[HSE06] an O vacancy near the interface of amorphous SiO2 on β-Ga2O3(-201), 0.4 Å into the amorphous SiO2 from interface 2, at a site bonded to 2 Ga + 1 Si (remark: one site in one model; this method missed its lab check; includes rebonding): vertical level above valence band of β-Ga2O3 (charge +1 to 0) = 4.67 eV, relaxation energy after the vertical transition (charge +1 to 0) = 1.03 eV, vertical level above valence band of β-Ga2O3 (charge 0 to +1) = 2.00 eV, relaxation energy after the vertical transition (charge 0 to +1) = 1.64 eV, mass-weighted displacement ΔQ between the charge states (+1/0) = 6.5 amu^½ Å